Calculated properties

Q: What does r2SCAN+rVV10 with HSE06 band edges give for Cl substituting for O in C2H10As2N2O4 [No. 15] (8f (0.2, 0.1, 0.2), at equilibrium with the competing phases the host would decompose into)?
A: The formation energy (EF = Eg/2) is 1.90 eV.

Q: What does r2SCAN+rVV10 give for In2ZrNb2S6 [R32]?
A: The E_form is -1.2 eV/atom.

Task: estimate the r2SCAN with HSE06 band edges result for the H interstitial in N4 Sr3 W1 [No. 31] (at the defect's most favorable μ limit).
Answer: formation energy (EF = Eg/2) 0.85 eV

Q: What does r2SCAN+rVV10 give for the (001) facet of Al1 Cu2 In1 Te4 [No. 121] (outermost layer half a layer of Cu, subsurface 2 Te)?
A: The outward displacement of the outermost Cu atoms relative to the slab centre is -1.34 Å.

Q: What does r2SCAN meta-GGA give for a neutral Ag-site vacancy in Ag2 Ge1 In2 S6 [No. 9] (4a site (0, 0.09, 0), Ag-rich conditions)?
A: The formation energy before geometry optimization is 1.40 eV.

Task: estimate the r2SCAN+rVV10 result for the (01-12) facet of In4 Mg1 Mn1 Se8 [No. 160] (outermost layer half a layer of Mg, subsurface Se and, on the other side, outermost layer half a layer of Mg, subsurface 2 Se).
Answer: mean surface energy γ 0.56 J/m² and mean direction-averaged surface stress (tensile positive) 0.9 N/m

Q: What does r2SCAN+U give for the (110) facet of Bi1 Ca2 Fe1 O6 [No. 12] (outermost layer half a layer of Bi, subsurface O)?
A: The surface energy per unit area is 1.1 J/m².

Q: What does HSE06 hybrid DFT give for the (010) surface of KAu(SO4)2 [C2/c] (ending in 2 O over 2 O and 2 O, from the bulk band edges)?
A: The IP is 8.9 eV.

Task: estimate the r2SCAN meta-GGA result for the (001) facet of Mg1 O2 Sr1 [No. 62] (outermost layer O, subsurface SrMg, from the bulk band edges).
Answer: IP 6.2 eV

Q: What does r2SCAN+rVV10 with HSE06 band edges give for N substituting for Te in K1 Na1 Te1 [No. 62]?
A: The E_ZPL (hole capture, initial charge -1) is 2.16 eV, the E_rel (h⁺ capture at q = -1) is 0.54 eV, the avg. phonon energy (h⁺ capture at q = -1) is 22 meV, the lower bound on the Huang–Rhys factor S for hole capture in charge state -1 is 24.6, the classical barrier for nonradiative hole capture in charge state -1 is 1.22 eV and the PL peak position for radiative hole capture by the -1 charge state is 1.62 eV.

Q: What does HSE06 hybrid DFT give for a native Sr interstitial in P2 Sr2 Zn1 [No. 36] (remark: further charges may be stable)?
A: The E(+/2+) - E_VBM is 1.28 eV, the E_CBM - E(+/2+) is 0.27 eV, the E(0/+) - E_VBM is 1.33 eV and the E_CBM - E(0/+) is 0.21 eV.

Task: estimate the r2SCAN with HSE06 band edges result for Mg substituting for Li in β-Li3TaO4 (at (0.04, 0.1, 0.13), Wyckoff 8f, defect E_form minimized over allowed chemical potentials) (remark: further charges may be stable).
Answer: formation energy (EF = Eg/2) -1.15 eV